First-principles data

The Li-Sr pair (Li_i–Sr_Hf) in m-HfO2 (net spin 0 μB at charge +1 and 1 μB at charge 0) was studied in HISS (remark: one charge is never the lowest (negative U); the carrier changes its orbital on the way; one vibration describes it poorly; the host also self-traps holes; from an extrapolated curve; such barriers missed their lab check, and real ones can be far lower), where its Marcus capture barrier (hole capture at charge 0) equals 0.28 eV.

Within HSE06 hybrid DFT, the vacancy-Sn pair (VSi–SnSi) in α-quartz SiO2 (net spin 0 μB at charge -2 and 1 μB at charge -3) (remark: the same atoms are lower as another defect; a lower electronic state was found; it has rearranged away from the named sites; one charge is never the lowest (negative U); an unsure charge correction; other motions may carry the capture; one vibration describes it poorly; from an extrapolated curve; such barriers missed their lab check, and real ones can be far lower) is found to have a Marcus capture barrier (hole capture at charge -3) of 0.40 eV.

Te on Si's site next to interstitial C in diamond cubic Si (Fd-3m) (net spin 0 μB at charge +2 and 1 μB at charge +1) was studied in r2SCAN meta-GGA (remark: other motions may carry the capture; the carrier changes its orbital on the way; such barriers missed their lab check, and real ones can be far lower), where its Marcus capture barrier (electron capture at charge +2) equals 0.05 eV.

Within HSE06 hybrid DFT, the vacancy-Ge pair (VSi–GeSi) in 4H-SiC (on the hexagonal site of Si and the hexagonal site of Si, net spin 3 μB at charge -1 and 2 μB at charge -2, in a metastable form at charge -2) (remark: the spin is unsure; the pair isn't bound at some charges; such barriers missed their lab check, and real ones can be far lower) is found to have a Marcus capture barrier (electron capture at charge -1) of 0.07 eV.

As on N's site in wurtzite AlN (P63mc) (net spin 1 μB at charge +1 and 0 μB at charge 0) was studied in r2SCAN meta-GGA (remark: such barriers missed their lab check, and real ones can be far lower), where its Marcus capture barrier (hole capture at charge 0) equals 0.00 eV.

Pt on Ga's site in zinc-blende GaP (F-43m) (net spin 2 μB at charge +1 and 3 μB at charge 0) was studied in r2SCAN meta-GGA (remark: the spin is unsure; such barriers missed their lab check, and real ones can be far lower), where its Marcus capture barrier (hole capture at charge 0) equals 0.03 eV.

A Pd-for-Ga substitution (PdGa) in GaAs (net spin 3 μB at charge 0 and 2 μB at charge -1) was studied in DD-r2SCAN (remark: the spin is unsure; such barriers missed their lab check, and real ones can be far lower), where its Marcus capture barrier (electron capture at charge 0) equals 0.70 eV and its Marcus capture barrier (hole capture at charge -1) equals 0.35 eV.

A vacancy of Ga next to interstitial F in wurtzite GaN (P63mc) (net spin 0 μB at charge -2 and 1 μB at charge -3) was studied in DD-r2SCAN (remark: a lower electronic state was found; one charge is never the lowest (negative U); other motions may carry the capture; one vibration describes it poorly; from an extrapolated curve; such barriers missed their lab check, and real ones can be far lower), where its Marcus capture barrier (hole capture at charge -3) equals 0.01 eV.

A P-for-Se substitution (PSe) in 2H-WSe2 (net spin 1 μB at charge 0 and 0 μB at charge -1) was studied in r2SCAN meta-GGA (remark: depends on the cell's size; such barriers missed their lab check, and real ones can be far lower), where its Marcus capture barrier (hole capture at charge -1) equals 0.04 eV.

Within r2SCAN meta-GGA, the vacancy-Zr pair (VO–ZrGa) in β-Ga2O3 (C2/m, monoclinic) (on the Ga site with 6 O neighbours at a mean 2.00 Å and the O site with 3 Ga neighbours at a mean 1.87 Å, net spin 0 μB at charge +1 and 1 μB at charge 0) (remark: the pair isn't bound at some charges; one charge would lose its carrier to a band; from an extrapolated curve; such barriers missed their lab check, and real ones can be far lower) is found to have a Marcus capture barrier (electron capture at charge +1) of 0.36 eV.

The Zn-Ga pair (ZnGa–GaZn) in ZnGaInO4 (P2/m, monoclinic) (with its cations ordered, net spin 1 μB at charge +1 and 0 μB at charge 0, in a metastable form at charge +1) was studied in HISS (remark: from an extrapolated curve; such barriers missed their lab check, and real ones can be far lower), where its Marcus capture barrier (electron capture at charge +1) equals 0.94 eV, its classical capture barrier from the configuration-coordinate curves (hole capture at charge 0) equals 0.05 eV and its Marcus capture barrier (hole capture at charge 0) equals 0.07 eV.

Within DD-r2SCAN, a Ni-for-Ti substitution (NiTi) in rutile TiO2 (P4_2/mnm, tetragonal) (net spin 0 μB at charge 0 and 1 μB at charge -1) (remark: the same atoms are lower as another defect; the spin is unsure; a lower electronic state was found; depends on the cell's size; such barriers missed their lab check, and real ones can be far lower) is found to have a Marcus capture barrier (electron capture at charge 0) of 0.90 eV.

A Ge-for-Y substitution (GeY) in bixbyite Y2O3 (on the Y site with 6 O neighbours at a mean 2.28 Å, net spin 0 μB at charge -1 and 1 μB at charge -2, in a metastable form at charge -1) was studied in HISS (remark: one vibration describes it poorly; from an extrapolated curve; such barriers missed their lab check, and real ones can be far lower), where its Marcus capture barrier (electron capture at charge -1) equals 0.09 eV.

Within r2SCAN meta-GGA, an Al vacancy defect (VAl) in AlAs (net spin 2 μB at charge -1 and 1 μB at charge -2) (remark: the spin is unsure; such barriers missed their lab check, and real ones can be far lower) is found to have a Marcus capture barrier (electron capture at charge -1) of 0.76 eV.

The H-Mg pair (H_i–Mg_Al) in α-Al2O3 (net spin 0 μB at charge 0 and 1 μB at charge -1, in a metastable form at charge 0) was studied in HISS (remark: one charge is never the lowest (negative U); other motions may carry the capture; one vibration describes it poorly; from an extrapolated curve; such barriers missed their lab check, and real ones can be far lower), where its Marcus capture barrier (hole capture at charge -1) equals 0.31 eV.

Within r2SCAN meta-GGA, a C-for-O substitution (CO) in MgO (net spin 0 μB at charge +4 and 1 μB at charge +3) (remark: it has rearranged away from the named sites; one charge is never the lowest (negative U); an unsure charge correction; the carrier changes its orbital on the way; such barriers missed their lab check, and real ones can be far lower) is found to have a Marcus capture barrier (electron capture at charge +4) of 0.42 eV, a classical capture barrier from the configuration-coordinate curves (hole capture at charge +3) of 0.16 eV and a Marcus capture barrier (hole capture at charge +3) of 0.16 eV.

Within HISS, Hg on In's site in bixbyite In2O3 (Ia-3) (on the In site with 6 O neighbours at a mean 2.19 Å, net spin 1 μB at charge 0 and 0 μB at charge -1) (remark: the host also self-traps holes; such barriers missed their lab check, and real ones can be far lower) is found to have a Marcus capture barrier (hole capture at charge -1) of 0.20 eV.

Interstitial C in monoclinic ZrO2 (P21/c) (net spin 0 μB at charge 0 and 1 μB at charge -1, in a metastable form at charge 0) was studied in HSE06 hybrid DFT (remark: one charge is never the lowest (negative U); the host also self-traps holes; such barriers missed their lab check, and real ones can be far lower), where its Marcus capture barrier (hole capture at charge -1) equals 0.85 eV.

Within HISS, the Ti-Mg pair (TiSi–MgSi) in β-Si3N4 (net spin 1 μB at charge -1 and 0 μB at charge -2) (remark: such barriers missed their lab check, and real ones can be far lower) is found to have a Marcus capture barrier (hole capture at charge -2) of 0.16 eV.

Within HISS, the H-C pair (H_i–C_O) in ordered Hf0.5Zr0.5O2 (Pc, monoclinic) (on the O site with 2 Hf + 2 Zr neighbours at a mean 2.19 Å, net spin 1 μB at charge 0 and 0 μB at charge -1, in a metastable form at charge 0) (remark: one charge is never the lowest (negative U); the host also self-traps holes; such barriers missed their lab check, and real ones can be far lower) is found to have a Marcus capture barrier (hole capture at charge -1) of 0.87 eV.

Within DD-r2SCAN, a Nb-for-In substitution (NbIn) in InP (net spin 0 μB at charge +2 and 1 μB at charge +1) (remark: such barriers missed their lab check, and real ones can be far lower) is found to have a Marcus capture barrier (electron capture at charge +2) of 1.66 eV, a classical capture barrier from the configuration-coordinate curves (hole capture at charge +1) of 0.03 eV and a Marcus capture barrier (hole capture at charge +1) of 0.03 eV.

Ir on Sn's site in rutile SnO2 (P42/mnm) (net spin 1 μB at charge +2 and 2 μB at charge +1) was studied in r2SCAN meta-GGA (remark: one charge would lose its carrier to a band; from an extrapolated curve; such barriers missed their lab check, and real ones can be far lower), where its Marcus capture barrier (electron capture at charge +2) equals 0.82 eV and its Marcus capture barrier (hole capture at charge +1) equals 0.26 eV.

Within DD-r2SCAN, an As-for-O substitution (AsO) in ZnO (net spin 1 μB at charge +2 and 2 μB at charge +1, in a metastable form at charge +2) (remark: one charge is never the lowest (negative U); a lower electronic state was found; such barriers missed their lab check, and real ones can be far lower) is found to have a Marcus capture barrier (electron capture at charge +2) of 1.51 eV, a classical capture barrier from the configuration-coordinate curves (hole capture at charge +1) of 0.01 eV and a Marcus capture barrier (hole capture at charge +1) of 0.00 eV.

A Ni-for-La substitution (NiLa) in A-La2O3 (net spin 1 μB at charge -2 and 0 μB at charge -3) was studied in DD-r2SCAN (remark: it has rearranged away from the named sites; a lower electronic state was found; the carrier changes its orbital on the way; the host also self-traps holes; such barriers missed their lab check, and real ones can be far lower), where its Marcus capture barrier (hole capture at charge -3) equals 2.49 eV.